Simulation summary

[HSE06@PBE] Br1 Cs1 F2 Tl1 [#44] (remark: doubtful: the step to a band edge, which was taken from another method's bands, may not hold here): calculated band gap E_g = 3.34 eV